Simulation summary

[r2SCAN+rVV10] clean Si(100)-p(2×2) with buckled dimers, band of the C-C stretch of CH3 bonded to C (one mode per cell) at the reacting site after the step Hf(NEtMe)4 → Hf(NEtMe)3* + NEtMe*, 1.2 nm² per periodic cell (remark: not checked against measurements; this method's intensities are noisy on Si and Ge, and weak ones by twofold or more; the product may have lower forms): integrated IR absorption intensity per cell, polarised along the surface normal = 1.5 km/mol